formula	case	method	remark	result
CH3NH2* → CH3NH* + H* on the Si-terminated tetragonal WSi2(112) surface	-	r²SCAN+rVV10//rev-vdW-DF2	not checked against measurements	energy of reaction with all species adsorbed separately -0.58 eV
amorphous SiO2 with one OH group to six Si (modelled as Si36O75H6)	one Xe atom, at one cell's lowest site, centred 3.08 Å from the nearest atom of the undisturbed glass, closest contact Xe to O 3.21 Å	rev-vdW-DF2 on r²SCAN+rVV10 geometries	not checked against measurements; the glass is a bond-switching model	dissolution energy (referenced to the free gas, negative if favorable) 0.01 eV